the transition state in the aqueous cleavage of the Si-O bond of SiH(SiH3)2-OH (a cluster model of silicon) by H3PO4, 3 further explicit waters, etchant at 1 mol/L, direct path with no adduct; at this point: Si-O forms, Si-O breaks and 3 H transfers by B3LYP-D4/C-PCM → Si-O distance (bond to the leaving group) 1.815 Å, magnitude of the imaginary frequency 388 cm-1, Si-O distance (forming bond) 2.179 Å, angle between the forming bond and the bond to the leaving group 178 degrees
isolated Ca atom on suspended single-layer h-BN containing a hexavacancy whose 6 edge atoms are each passivated by one H by RPBE on r²SCAN+rVV10 geometries (remark: the same calculation in r2SCAN+rVV10 missed its lab check) → binding energy (at its deepest site, against the free atom, positive if bound) -0.18 eV, energy relative to the free atom (at the transition state for passing through) 1.65 eV, energy relative to an adatom on the pristine sheet (at its deepest site) 0.08 eV, energy relative to an adatom on the pristine sheet (at the transition state for passing through) 1.55 eV
gaseous AlBrI2, name: bromodiiodoaluminium by CCSD(T)//ωB97X-D3(BJ) (remark: not checked against measurements) → vertical electron affinity 0.30 eV, adiabatic electron affinity 1.67 eV, anion vertical detachment energy 2.64 eV
thermal ALD of RuSi on Ru/Si-terminated CsCl-type RuSi(110) from Ru(chd)(CO)3, then SiHCl3, then H2, doses: 10 Pa for 2 s then 100 Pa for 10 s then 100 Pa for 10 s, with 5 s purges, chd: 1,3-cyclohexadiene by a mean-field microkinetic model on optB88-vdW//rev-vdW-DF2 (worse than guessing on published processes) (remark: this model missed its lab check; growth from the precursor alone may be false; the model has no sink for the precursor's carbon, so any that stays limits growth; some by-products' volatility is assumed; no growth of RuSi; that may be false, as this functional puts deposition too far uphill; the amount may depend on the film's assumed reach) → net Ru growth per cycle (300 °C) 0.097 atoms/nm², net Si growth per cycle (300 °C) 0.11 atoms/nm²
low-k organosilicate glass (SiCOH) with a 2:3 CH3:Si ratio (Si27C18O45H54 supercell), reaction Si-O + H2O → Si-OH + H-O of one molecule with one Si-O bond, at a typical Si–O–Si linkage of 150°, breaking bond 1.62 Å, target Si bonded to 3 O and 1 C, leaving O to 2 Si by rev-vdW-DF2 on r²SCAN+rVV10 geometries (remark: not checked against measurements; the glass is a bond-switching model) → energy of the molecule beside the bond before it reacts (relative to the free gas and the empty glass) -0.22 eV
the gas-phase dissociative ionization e⁻ + Rh(O)H2 → Rh(O)H + H⁺ + 2 e⁻ by r²SCAN-D4//ωB97X-D3(BJ) (remark: not checked against measurements) → thermochemical threshold energy at 0 K 16.18 eV
hydroxylated m-HfO2(-111) with terminal and bridging OH coverages of 2.3 and 2.3 nm⁻², C atom (in C6H17HfN2O; bonded to 3 H and N; one of 2 alike) of the adsorbed product of the step O-Hf(NEtMe)3* + H2O → O-Hf(NEtMe)2(OH)* + HNEtMe (earlier: Hf(NEtMe)4 binds at O-H and loses NEtMe as HNEtMe), adsorbate coverage of 0.76 per nm² by r²SCAN ΔSCF on r²SCAN+rVV10 geometries (remark: not checked against measurements; the product may have lower forms) → core-level C 1s binding-energy shift (relative to C bonded to 3 H and N in gaseous Hf(NEtMe)4) 0.02 eV, initial-state part of the C 1s shift (relative to C bonded to 3 H and N in gaseous Hf(NEtMe)4) 0.61 eV, final-state (screening) part of the C 1s shift (relative to C bonded to 3 H and N in gaseous Hf(NEtMe)4) -0.59 eV
NH2/NH-terminated β-Si3N4(0001) (6.0 NH2 nm⁻², 6.0 NH nm⁻²), band of the wag of NH2 bonded to Si (3 modes per cell), 1.5 nm² surface cell by DFT-PBEsol (remark: such values missed their lab check in r2SCAN+rVV10; less sure, as it couples to atoms that were held) → harmonic wavenumber (intensity-weighted mean) 569 cm-1